formula; system; functional; remark; result
an isolated pair of neutral H and Cu atoms; lowest electronic state found, relative to the separate atoms; scalar-relativistic r2SCAN; not checked against measurements; "pair potential V(r) at r = 0.05 Å 5742.3 eV; pair potential V(r) at r = 0.07 Å 3616.4 eV; pair potential V(r) at r = 0.1 Å 2130.3 eV; pair potential V(r) at r = 0.125 Å 1496.4 eV; pair potential V(r) at r = 0.15 Å 1101.9 eV; pair potential V(r) at r = 0.2 Å 644.9 eV"
gallium–germanium neutral-atom pair in isolation; zero of energy at infinitely separated atoms, lowest electronic state obtained; scalar-relativistic PBE0; not checked against measurements; "pair potential V(r) at r = 0.6 Å 865.5 eV; pair potential V(r) at r = 0.7 Å 506.1 eV; pair potential V(r) at r = 0.8 Å 296.8 eV; pair potential V(r) at r = 0.9 Å 171.7 eV; pair potential V(r) at r = 1 Å 102.8 eV; pair potential V(r) at r = 1.1 Å 63.43 eV"
an isolated pair of neutral V and In atoms; lowest electronic state found, relative to the separate atoms; scalar-relativistic r2SCAN; "not checked against measurements; r2SCAN's free V atom has a configuration that isn't the lowest in CCSD(T)"; "pair potential V(r) at r = 1.6 Å 13.21 eV; pair potential V(r) at r = 1.8 Å 5.168 eV; pair potential V(r) at r = 2 Å 1.306 eV; pair potential V(r) at r = 2.2 Å -0.499 eV; pair potential V(r) at r = 2.4 Å -1.248 eV"
xenon–hafnium neutral-atom pair in isolation; zero of energy at infinitely separated atoms, lowest electronic state obtained; scalar-relativistic LDA; "not checked against measurements; lacks spin-orbit coupling, which matters here"; "pair potential V(r) at r = 2 Å 6.678 eV; pair potential V(r) at r = 2.2 Å 2.901 eV; pair potential V(r) at r = 2.4 Å 1.121 eV; pair potential V(r) at r = 2.6 Å 0.332 eV; pair potential V(r) at r = 2.8 Å 0.007 eV; pair potential V(r) at r = 3 Å -0.112 eV"
gallium–yttrium neutral-atom pair in isolation; zero of energy at infinitely separated atoms, lowest electronic state obtained; scalar-relativistic PBE0; not checked against measurements; "pair potential V(r) at r = 1.3 Å 40.60 eV; pair potential V(r) at r = 1.4 Å 27.14 eV; pair potential V(r) at r = 1.5 Å 18.20 eV; pair potential V(r) at r = 1.6 Å 12.21 eV; pair potential V(r) at r = 1.8 Å 5.377 eV; pair potential V(r) at r = 2 Å 1.887 eV"
phosphorus–lutetium neutral-atom pair in isolation; zero of energy at infinitely separated atoms, lowest electronic state obtained; scalar-relativistic LDA; not checked against measurements; "pair potential V(r) at r = 0.6 Å 811.7 eV; pair potential V(r) at r = 0.7 Å 474.7 eV; pair potential V(r) at r = 0.8 Å 292.9 eV; pair potential V(r) at r = 0.9 Å 184.6 eV; pair potential V(r) at r = 1 Å 116.3 eV; pair potential V(r) at r = 1.1 Å 72.93 eV"
antimony–tungsten neutral-atom pair in isolation; zero of energy at infinitely separated atoms, lowest electronic state obtained; scalar-relativistic ωB97M-V; not checked against measurements; "pair potential V(r) at r = 0.4 Å 8261.0 eV; pair potential V(r) at r = 0.45 Å 5703.6 eV; pair potential V(r) at r = 0.5 Å 4065.4 eV; pair potential V(r) at r = 0.6 Å 2218.3 eV; pair potential V(r) at r = 0.7 Å 1269.7 eV; pair potential V(r) at r = 0.8 Å 747.8 eV"
an isolated pair of neutral Cr and Os atoms; lowest electronic state found, relative to the separate atoms; scalar-relativistic r2SCAN; not checked against measurements; "pair potential V(r) at r = 0.7 Å 686.9 eV; pair potential V(r) at r = 0.8 Å 384.2 eV; pair potential V(r) at r = 0.9 Å 220.4 eV"